Calculated properties

| Formula | Symmetry | Case | Functional | Result |
|---|---|---|---|---|
| tetragonal Cu$_2$MgSnTe$_4$ | I$\bar{4}$2m | F interstitial (F$_{i}$) | the study of a defect (r2SCAN+rVV10, against HSE06's band edges) | defect's formation energy in mid-gap, under the growth that favours it 1.57 eV; interstitial's formation energy in mid-gap, from its element -3.25 eV |
| CuSCN | P63mc | P on S's site | the study of a defect (r2SCAN, against HSE06's band edges) | defect's formation energy in mid-gap, under the growth that favours it 1.01 eV |
| MgSc2Te4 | Fd-3m | interstitial H | the study of a defect (r2SCAN+rVV10, against HSE06's band edges) | defect's formation energy in mid-gap, under the growth that favours it 1.72 eV |
| triclinic Y$_4$Al$_4$O$_{11}$ | P1 | Cu on the Al site (Cu$_{Al}$) | the study of a defect (r2SCAN, against HSE06's band edges, with one trapped carrier's self-interaction removed) | defect's formation energy in mid-gap, under the growth that favours it 1.88 eV |